Calculated properties

Task: estimate the PBE+D3(BJ) result for orthorhombic BiSbS₂Br₂ (Pmn2₁, no. 31).
Answer: mean bond length at the Bi site for 5-fold coordination 2.824 angstrom